Simulation summary

compound	symmetry	functional	result
PdP₂O₆	#53	MACE-MPA-0 (machine-learned potential)	min. optical phonon freq. at Γ (imag. as negative) 50.49 cm⁻¹
SrCaPt₂Ga	#44	DFT (r2SCAN)	cell volume per atom 22.4 A^3/atom